[r²SCAN+rVV10] MnNiF₈ (space group Imm2): maximum local moment m_max = 2.25 μ_B, magnetisation μ_0M = 0.00 T, min(E_non-FM) − E_FM = -1.2 meV per magnetic atom
[r2SCAN] Fe₅Si₂B (space group I4/mcm): maximum local moment m_max = 2.34 μ_B, magnetisation μ_0M = 0.00 T, absolute DOS spin polarization at E_F = 0.00 %, min(E_non-FM) − E_FM = -5 meV per magnetic atom